BaPtSn₃ (I4mm) was studied in r2SCAN+SOC, where its cell volume per atom equals 27 Å^3/atom.
Within SevenNet-0 (machine-learned potential), MgCd₂ZnSO₃ (Pm) is found to have a cell volume per atom of 16 Å^3/atom.